low-density non-crystalline InGaZnO4 (mass density 5.53 g/cm³), Ga atom (bonded to 4 O; 2.88 Å from the defect) at an O vacancy (charge 0; the missing O was bonded to 2 In and 1 Ga; nearest metals In at 1.9 Å, In at 2.0 Å, Ga at 2.9 Å, Zn at 3.9 Å and Zn at 4.0 Å)
functional: HSE06 on r2SCAN geometries
remark: such values missed their lab check; a learned potential made the glass
C_Q(⁷¹Ga): 34.0 MHz